Calculated properties

Crystal & Symmetry & Case & Functional & Remark & Result \\
\hline
PtTe5(100) surface & Cmmm & 8.2 Å thick film & DFT-HSE06 & - & work function φ 4.8 eV \\
Zn3Hg3CdTe7 & R3m & point defect V_Te^{×} (site 2 of 7), calculated in a cell of 42 atoms & HISS & - & calculated max. energy gap near E_F 0.741 eV; calculated highest occupied to lowest unoccupied eigenvalue gap 0.741 eV \\
W2S3Te & C2/m & - & DFT (LDA) & doubtful: it includes the strain energy of another functional's geometry & ΔE_f -0.8 eV/atom \\
Ru4Cr9 & R-3m & point defect Pt_Ru (16-fold site), 1-in-16 replacement & DFT-HSE06 & doubtful: the cell isn't fully relaxed & DOS near E_F (about ±0.4 eV) 0.589 states/eV per atom \\
CrInCs2I6 & Fm-3m & - & MACE-MPA-0 (machine-learned potential) & not the ground state & volume per atom 45 A^3/atom \\
Zr2Si(100) surface & I4/mmm & 7.7 Å thick film & DFT-r2SCAN & - & DOS near E_F (about ±0.2 eV) 1.106 states/eV per atom \\
PtCa2Sr & Pnma & point defect Ca_i^{×}, calculated in a cell of 32 atoms & BLYP & doubtful: a missing or small moment may come from starting with too little spin, or none & net magnetic moment of the simulation cell (spin only) 0.000 Bohr magnetons; highest spin moment of any atom 0.000 Bohr magnetons \\
AgBaSb & P-6m2 & point defect Bi_Sb (site 2 of 2), 1-in-12 replacement & MACE-MPA-0 (machine-learned potential) & - & substitution energy 0.4 eV \\
Sc3CuAg2Se6 & P-31m & - & DFT-PBEsol & - & bulk modulus 79 GPa \\
t-VLaO4 & - & point defect Cu_V, 1-in-6 replacement & DFT-r2SCAN & doubtful: two programs disagree under PBEsol & net magnetic moment of the simulation cell (spin only) 4 Bohr magnetons \\
ZrHf2Se3S3 & Cm & - & MN12-SX & doubtful & electron effective mass m* 0.62 m₀ \\
Ti2Hf2C3N(11-20) surface & R-3m & 7.9 Å thick film & HISS & - & work function φ 3.7 eV \\
ordered Hf0.5Zr1.5Pt2GaBi & C2 & - & DFT-r2SCAN & - & ΔE_f -1.0 eV/atom \\
BiPtLa & P6_3mc & point defect V_Pt^{×}, 54-atom supercell, elemental reference states & BLYP & doubtful: it includes the strain energy of another functional's geometry & formation enthalpy 0.3 eV \\
NbAlC2(11-20) surface & R-3m & 9.3 Å thick film & vdW-DF-cx & doubtful: it includes the strain energy of another functional's geometry & surface formation energy 3.1 J/m^2 \\
CuGeAsS(11-20) surface & R3m & 7.6 Å thick film & DFT-HSE06 & - & calculated band-gap energy 1.1 eV \\
anti-NiAs-type NbN & - & point defect Rh_Nb, 1-in-18 replacement & DFT-PBEsol & - & substitution energy 3.8 eV \\
Sn2HfSiO8 & Immm & - & DFT-PBEsol & - & transverse sound velocity v_t of the polycrystalline aggregate 3.620 km s⁻¹; θ_D from elastic constants 538.8 K \\
PbAgI3 & Cmc2_1 & - & rev-vdW-DF2 & - & reciprocal of the direction-averaged inverse hole effective mass 1.659 m₀ \\
CsCl-type PdSc & - & point defect V_Sc^{×}, 32-atom cell, Sc-rich growth conditions & DFT-PBEsol & - & formation enthalpy 2.4 eV \\
Mo11V & Immm & - & DFT-PBEsol & - & bulk modulus 275 GPa \\
GaIr2Mg2 & P4/mbm & point defect V_Ga^{×}, 40-atom supercell, elemental reference states & SCAN & doubtful: it includes the strain energy of another functional's geometry & formation enthalpy 4.4 eV \\
D03 Ta3W & - & - & optB88-vdW & - & n at 193 nm 0.917 \\
Al4Ni2RhRu & P4/mmm & point defect Ag_Ru, 1-in-4 replacement & DFT-HSE06 & - & DOS near E_F (about ±0.4 eV) 0.324 states/eV per atom \\